Computed values

compound; space group; case; method; remark; result
hydroxylated monoclinic HfO2(-111), with 2.3 terminal OH and 2.3 bridging OH per nm²; -; band of the O-H stretch of OH bonded to Hf (one mode per cell) at the reacting site before the step O-H* + Si2Cl6 → O-Si(SiCl3)Cl2* + HCl (SiCl3 = trichlorosilyl), 1.3 nm² cell; r2SCAN+rVV10; -; "average length of the bonds undergoing the stretching vibration 0.961 Å; Cartesian spring constant between the bonded atoms along the internuclear axis 49.7 eV/Å²"
InAl3As4; P-43m; palladium-for-aluminum substitution, ordered alloy; r²SCAN; -; "shortest Pd–As separation, defect charge +1 2.45 Å; displacement of Pd from the lattice site in charge state +1 0.08 Å; shortest Pd–As separation, defect charge 0 2.45 Å; displacement of Pd from the lattice site in charge state 0 0.15 Å; shortest Pd–As separation, defect charge -2 2.47 Å; displacement of Pd from the lattice site in charge state -2 0.05 Å"
gas-phase dissociation La(allyl)3 → La(allyl)2 + allyl; -; -; ωB97M-V//ωB97X-D3(BJ); not checked against measurements; bond dissociation energy at 0 K 3.10 eV
alpha-GaN; -; boron-beryllium pair (B(Ga)–Be(Ga)), charge 0, Cs symmetry, local vibrational mode: the 5th highest of 11, in a phonon gap; r²SCAN; -; squared amplitude of the normalised mass-weighted eigenvector on one N atom at a distance of 1.69 Å from the defect Be 0.04
SrO-terminated tetragonal SrTiO3(001), hydroxylated and reconstructed, with bridging OH (two Sr each) and lattice OH, plus 0.8 adsorbed HF per nm²; -; removal of one surface atom as H2O(g), surface unit cell of 1.21 nm²; HSE06//r2SCAN+rVV10; "not checked against measurements; a rebuilt layer, which a real surface needn't reach; an upper bound"; ΔE_rem (minimum over sites found, any ligands supplied by the surface) 0.72 eV
wurtzite GaN with As on 4.17% of the anion sites; -; stress-free, Ga48N46As2 cell; r2SCAN+rVV10; -; "mean Z*⊥(Ga), perpendicular to c 2.64 e; average cc component of the Born effective charge tensor of Ga 2.81 e; mean Z*⊥(N), perpendicular to c -2.70 e; average cc component of the Born effective charge tensor of N -2.83 e; mean Z*⊥(As), perpendicular to c -1.42 e; average cc component of the Born effective charge tensor of As -2.16 e"
transition state of the gas-phase ligand exchange SiH(N(CH3)2)3 + SiH2Cl2 → SiHCl(N(CH3)2)2 + SiH2ClN(CH3)2; -; singlet PES; ωB97X-D3(BJ); -; "bond-breaking Si···N distance 2.14 Å; MBO(Si–N) for the breaking bond 0.51; bond-breaking Si···Cl distance 2.68 Å; MBO(Si–Cl) for the breaking bond 0.27; distance between the Si and Cl atoms of the bond being made 2.25 Å; Mayer bond order of the forming Si-Cl bond 0.78"
gaseous InMe3(NCMe); -; name: (acetonitrile)trimethylindium; binary-encounter-Bethe (BEB) theory on Hartree-Fock orbitals with an ωB97M-V threshold; this method missed its lab check; peak total electron-impact ionisation cross-section 20.1 Å²
low quartz (SiO2); -; fluorine-vacancy pair (F(O)–V(O)), total magnetization (μB): 1 for q = +2, 0 for q = +1, metastable minimum for q = +1; HISS; "one charge is never the lowest (negative U); the pair isn't bound at some charges; such barriers missed their lab check, and real ones can be far lower"; "Marcus barrier for electron capture in charge state +2 2.03 eV; classical hole-capture energy barrier from the crossing of the configuration-coordinate curves, initial charge +1 0.54 eV; activation barrier for capture of a hole at charge +1, Marcus model 0.24 eV"
amorphous In-Ga-Zn-O (In:Ga:Zn = 1:1:2); -; "O atom (neighbours Ga at 1.92 Å (which has 4 O), Zn at 1.97 Å (4 O), Zn at 1.99 Å (4 O), Zn at 2.05 Å (4 O); 2.48 Å from the defect) at an O vacancy (charge +2; the missing O was bonded to 1 In and 3 Zn; nearest metals Zn at 2.0 Å, Zn at 2.0 Å, Zn at 2.3 Å, In at 2.4 Å and In at 3.3 Å), broadened by 1 eV, energy scale aligned to the experimental peak of ZnO"; r2SCAN with half a core hole; "such values missed their lab check; a learned potential made the glass; includes a lasting rearrangement of the glass"; "oxygen K-edge XAS onset (0.25 Mb cross-section threshold) 532.44 eV; O K-edge XAS centroid (528–548 eV) 538.85 eV; position of the 1st of 2 absorption peaks at the O K edge 537.9 eV; E_peak (O K-edge XAS, 2nd of 2 peaks) 544.0 eV"
adsorbate-free Co(0001); -; "C atom (bonded to H, 2 C and Mo; C-C 1.40 to 1.42 Å, C-Mo 2.35 Å; one of 6 alike) of intact adsorbed Mo(C6H6)2, adsorption density 1.19 nm⁻²"; r2SCAN+rVV10; partly dissociated, with a bond stretched by over 18%; "carbon–hydrogen bond length 1.08 Å; height z (z = 0 at the top heavy atom of the adsorbate-free surface) 3.2 Å"
an extra C atom in amorphous Ti42Si8N50; -; in one cell, at the most stable site, with nearby atoms Si 1.92, Si 1.96, Ti 2.25, Ti 2.25, Ti 2.32, Ti 2.36 Å away, without zero-point energy; RPBE on rescaled r2SCAN geometries; "not checked against measurements; a most stable site has a host atom moved to another place, and a lower one may have been missed; a learned potential made the glass"; heat of solution per atom at the most favorable site, relative to diamond -0.17 eV
adsorbed CH2CHCC on Al-terminated Ni2Al3(10-11); -; -; rev-vdW-DF2; -; "total net Bader charge summed over the adsorbate atoms -3.42 e; work-function difference between the surface with and without the adsorbate, one adsorbate per 1.21 nm² 0.20 eV; harmonic ν_max of the adsorbate 3002 cm-1"
the gas-phase protolysis Cu(P(CH3)3)Cp + CH3OH → Cu(P(CH3)3)(CH3O) + CpH; -; -; transition-state theory with Eckart tunneling on ωB97M-V//ωB97X-D3(BJ); this method missed its lab check on rates; "log10 of the high-pressure-limit rate constant (cm³ molecule⁻¹ s⁻¹) at 100 °C -23.8; log10 of the high-pressure-limit rate constant (cm³ molecule⁻¹ s⁻¹) at 200 °C -21.9; log10 of the high-pressure-limit rate constant (cm³ molecule⁻¹ s⁻¹) at 300 °C -20.6; log10 of the high-pressure-limit rate constant (cm³ molecule⁻¹ s⁻¹) at 400 °C -19.7"
perovskite cell of 8 SrTiO3 units with co-substitution of 1 Sr by Bi and 1 Ti by Sc; -; one quasi-random structure, cell and atomic positions fully optimized; LDA; not checked against measurements; formation energy relative to 0.875 perovskite SrTiO3 + 0.125 perovskite BiScO3 57.8 meV per formula unit
3C-GaP; -; germanium-for-phosphorus substitution, charge 0, spin 1/2, about C1 symmetry, nucleus: P with 4 Ga at 2.36 to 2.39 Å, 3.81 Å from the atom with the most spin; HSE06; "sensitive to the k-mesh; the isotropic part lacks core polarization"; "smallest-magnitude principal value of the ³¹P hyperfine tensor 9.47 MHz; ³¹P hyperfine parameter Ayy (principal value of intermediate magnitude) 10.3 MHz; strongest principal phosphorus-31 hyperfine coupling 70.3 MHz"
Si at the Σ3 (111)[1-10] symmetric tilt grain boundary in bcc W; -; interstitially segregated, 1.44 solute atoms per square nanometre; r2SCAN + Landauer transport; "this method missed its lab check on pure metals' clean boundaries; the functionals differ widely on the added resistance; may not be converged"; "solute-induced increase in specific grain boundary resistance -0.080 fΩ m²; area-specific resistance 1.39 fΩ m²; mean reflection coefficient for electrons 54.0 %; Landauer conductance per unit cross-sectional area 0.3890 ×10¹⁵ S/m²"
amorphous In-Ga-Zn-O (In:Ga:Zn = 1:4:1); -; "Zn atom (neighbours O at 1.92, 1.94 and 1.98 Å; H at 1.79 Å; nearest metal Ga at 2.89 Å; 1.79 Å from the defect) at an O vacancy holding one H (charge -1; as H on metal; the missing O was bonded to 1 In, 1 Ga and 1 Zn; nearest metals Ga at 1.5 Å, In at 1.8 Å, Zn at 2.3 Å, In at 3.4 Å and Ga at 3.6 Å)"; LAK ΔSCF on r2SCAN geometries; "not checked against measurements; a learned potential made the glass; metals trap two of the electrons, and in HSE06 such forms are almost never as stable as charge +1; without the cell's charged background, about 0.2 eV higher per unit of positive charge"; Zn 2p core-level shift (CLS) from the mean Zn binding energy in the pristine film -0.22 eV
In2O3 (cubic, Ia-3) with a substitutional Lu content of 4.8×10²⁰/cm³ (1.56% of In lattice sites); -; neutral dopants periodically arranged on sites of symmetry 2 with 6-fold oxygen coordination, undoped lattice constants from r2SCAN, SOC omitted; r²SCAN; "not checked against measurements; another form is close in energy, and other methods may prefer it"; electron–dopant scattering potential (rms matrix element × cell volume) for states 0.54 Å⁻¹ apart and 0.99 eV from the band edge 53 eV Å³
Zn-on-Hf substitutional defect near the amorphous HfO2/amorphous InGa3Zn2O8 heterointerface; -; within a-HfO2, 2.5 Å beyond interface 2, first shell of 6 O; TASK; "one site in one model; a metastable level in HSE06; the glass itself may hold the carrier; includes a wider rearrangement of the stack; involves a charge at which the stack's own anions bond to each other; the same calculation in HSE06 missed its lab check"; defect level (+2/+1) above EV of a-InGa3Zn2O8 0.79 eV
the reaction Ru(dmpd)2* → Ru(CH3C(CH2)CHC(CH2)CH2)(dmpd)* + H* on Ru(10-15) precovered with 11.8 H per nm²; -; 1.69 nm² cell, dmpd: 2,4-dimethylpentadienyl; rev-vdW-DF2; this method missed its lab check on clean surfaces' barriers; ETS − E(gas-phase reactant) -1.59 eV
amorphous In-Ga-Zn-O (In:Ga:Zn = 5:1:6); -; "In atom (bonded to 5 O; 3.09 Å from the defect) at interstitial H (charge +1; as a hydroxyl; nearest metals Ga at 2.4 Å, In at 2.6 Å, Zn at 2.9 Å, In at 3.1 Å and In at 3.2 Å)"; HSE06 on r2SCAN geometries; "such values missed their lab check, which had only other elements; a learned potential made the glass"; nuclear quadrupole interaction constant C_Q(¹¹⁵In) 222 MHz
reaction Ni(tmeda)* → Ni(CH3N(CH3)CH2CHN(CH3)CH3)* + H* on Al-terminated NiAl(100); -; tmeda: tetramethylethylenediamine; optB88-vdW//rev-vdW-DF2; this method puts whole depositions too far uphill; reaction energy at infinite separation of the adsorbed species -0.49 eV
amorphous In-Ga-Zn-O (In:Ga:Zn = 3:2:1); -; metal with a share of the trapped electrons at an O vacancy (charge 0); HSE06 on r2SCAN geometries; "such values missed their lab check, which had only other elements; a learned potential made the glass; some sites may ionize in a larger cell; some sites aren't minima in HSE06; some sites include a lasting rearrangement of the glass"; ¹¹⁵In C_Q magnitude (mean of the 9 sites with 5 O neighbors) 202 MHz
bare Ge(100), with buckled dimers (p(2×2)); -; "C atom (in C5H5; bonded to H and 2 C; C-C 1.41 to 1.45 Å; one of 2 alike) of the adsorbed product of the step MgCp2 → Mg(C5H5)* + C5H5*, coverage 0.78 per nm²"; PBEsol ΔSCF on r2SCAN+rVV10 geometries; "not checked against measurements; the product may have lower forms"; carbon 1s core-electron binding energy shift (ΔCEBE) relative to the C site bonded to H, 2 C and Mg in a free magnesocene molecule -0.76 eV
amorphous In-Ga-Zn-O (In:Ga:Zn = 2:3:1); -; O atom (neighbours Ga at 1.83 Å (which has 4 O), In at 2.07 Å (6 O), In at 2.19 Å (5 O)), defect-free, melt-quenched sample 6; r²SCAN; "not checked against measurements; a learned potential made the glass"; O 1s binding energy shift without final-state effects, relative to the O average in the defect-free film 0.02 eV
V_O + 2H defect close to the HfO2/GaN(0001) interface; -; 0.8 Å into amorphous HfO2 from interface 1 (Ga face, (0001), of GaN); HISS; "one site in one model; a metastable level in HSE06; the passivant doesn't stay bonded at the defect; includes a wider rearrangement of the stack; the same calculation in HSE06 missed its lab check"; "trap energy ET − EV for the +4/+3 transition, with respect to the GaN valence band 1.84 eV; trap energy ET − EV for the +3/+2 transition, with respect to the GaN valence band 1.15 eV; trap energy ET − EV for the +1/0 transition, with respect to the GaN valence band 0.68 eV"
alpha-PbO2-type polymorph of TiO2 with 1 boron and 1 tantalum co-substituted for titanium in every 16 formula units; -; most stable configuration found, fully relaxed cell; LDA; "the same calculation in r2SCAN+rVV10 missed its lab check; the rutile cell can't hold a distortion that may lower it; these methods wrongly put other TiO2 phases below rutile; the α-PbO2-type cell's phonons weren't tested"; total energy with respect to the rutile phase -12.8 meV per formula unit
IrSi; Pnma; free-standing (101) slab, 0.83 nm thick,, [10-1] transport at 300 K, 12 atomic layers, two Ir-terminated surfaces with an as-cut outer Ir–Si interlayer distance of 0.21 Å; PBEsol on rescaled r2SCAN geometries; "not checked against measurements; functionals differ widely on its moments"; "conductance per unit width in the ballistic limit (Fermi energy shifted by -0.2 eV) 3.54 G₀/nm; conductance per unit width in the ballistic limit (Fermi energy shifted by -0.1 eV) 3.92 G₀/nm; conductance per unit width in the ballistic limit (Fermi energy shifted by +0.1 eV) 4.04 G₀/nm; conductance per unit width in the ballistic limit (Fermi energy shifted by +0.2 eV) 4.22 G₀/nm"
gas-phase silylation Ir(acac)(CO)2 + Si2Cl6 → Ir(SiCl3)(CO)2 + SiCl3OC(CH3)(CHC(CH3)(O)); -; acac: acetylacetonate; transition-state theory with Eckart tunneling on r2SCAN-D4//ωB97X-D3(BJ); "not checked against measurements; part of the path wasn't followed, so the barrier may be higher; the pair may be trapped as a complex"; "log10 of the high-pressure-limit rate constant (cm³ molecule⁻¹ s⁻¹) at 100 °C -36.3; log10 of the high-pressure-limit rate constant (cm³ molecule⁻¹ s⁻¹) at 200 °C -32.0; log10 of the high-pressure-limit rate constant (cm³ molecule⁻¹ s⁻¹) at 300 °C -29.1; log10 of the high-pressure-limit rate constant (cm³ molecule⁻¹ s⁻¹) at 400 °C -27.1"
Ga7AlAs8; F-43m; interstitial K, an ordered alloy, in the growth that favours it most, with chemical potentials relative to the elements of -0.83 eV for K; r2SCAN with HSE06 band edges; "a lower state may be missing; not checked against measurements"; "defect formation energy ΔHD,q (q = +1, EF = EV) 2.51 eV; formation energy (EF = Eg/2) 3.25 eV"
Si2H6* → SiH3SiH2* + H* on Si/Ti-terminated Ti5Si3(0001); -; -; rev-vdW-DF2; "not checked against measurements; the program warned about an electronic state"; reaction energy at infinite separation of the adsorbed species -1.43 eV